We ran DFT (r2SCAN) on Co$_{2}$PtCu$_{4}$ [R3m] (remark: doubtful: it includes the strain energy of another functional's geometry) and found that its ΔH$_{f}$ is 0.1 eV atom⁻¹.

When NiAs-type PdSb is calculated with DFT (PBEsol), the ΔH$_{f}$ is -0.5 eV atom⁻¹.

We ran PW91 on pyrargyrite Ag$_{3}$SbS$_{3}$ [R3c] (-1.6% biaxial strain in the (0001) plane) and found that its harmonic average of the effective mass of holes over crystal directions is 0.451 m_e.

We ran optB88-vdW on Pt$_{4}$Ni$_{2}$Ge$_{3}$ [Amm2] (remark: doubtful) and found that its density of states N(E) averaged over approximately E$_{F}$ ± 0.2 eV is 0.265 states/eV per atom.

We ran DFT (PBEsol) on ZrHfSiO$_{6}$ [P222$_{1}$] (P2221 order with 0% unlike pairs) and found that its ΔH$_{f}$ is -3.1 eV atom⁻¹.

When PbAl$_{2}$HfO$_{6}$ [R32] is calculated with DFT (PBE), the volume per atom is 11 Å^3/atom.

We ran DFT (PBE) on Hg$_{3}$STe$_{2}$ [I$\bar{4}$m2] and found that its crystal density is 7.362 g cm⁻³, its ⟨d$_{NN}$⟩ is 2.761 angstrom, its a-axis length is 4.575 angstrom, its c-axis lattice parameter is 19.16 angstrom and its average distance from the Hg site to its 4 nearest neighbors is 2.793 angstrom.

When NbCrC [P3m1] is calculated with SevenNet-l3i5 (machine-learned potential) (remark: without LO-TO splitting), the highest Γ-point phonon frequency is 560 cm-1.

We ran hybrid DFT (HSE06) on Zn$_{4}$S$_{3}$O [P3m1] (+2% biaxial strain in the (0001) plane, other dimensions held) and found that its computed minimum vertical band gap is 2.111 eV.

We ran PBE+D3(BJ) on ZrHf2S4Se2 [P3m1] (-1% biaxial strain in the (0001) plane) and found that its volume per atom is 22 Å^3/atom.

When Al$_{3}$As$_{2}$Sb [P3m1] is calculated with PET-OMat-S (machine-learned potential), the arithmetic mean of the Voigt and Reuss shear moduli is 34.33 GPa, the Hill-averaged Young's modulus is 86.18 GPa, the elastic tensor component C$_{11}$ is 107.8 GPa, the elastic tensor component C$_{12}$ is 34.93 GPa, the elastic tensor component C$_{13}$ is 29.93 GPa and the elastic tensor component C$_{33}$ is 123.1 GPa.

We ran HSE06@PBE on In$_{2}$AlAs$_{3}$ [P3m1] (on the lattice of In2AlP3) and found that its computed minimum vertical band gap is 1.579 eV.